Simulation summary

Formula  System  Method  Lowest Ta–F Wiberg bond index  Maximum Ta–F bond order (Wiberg)  Wiberg index of the tantalum–oxo bond  Smallest WBI between Ta and coordinated OH⁻  Maximum Ta–OH Wiberg bond index  Wiberg bond index for Ta–O(aqua)
TaOF₂(OH)₂(H₂O)⁻ (aq)  distorted octahedron, spin multiplicity 1  ωB97M-V/SMD//B3LYP-D4 with no outer waters  0.56  0.57  1.67  0.74  0.76  0.19